Computed values

## CaNiSi2 (#194)
PBEsol results
density of states within about 0.2 eV of the Fermi level: 0.322 states/eV per atom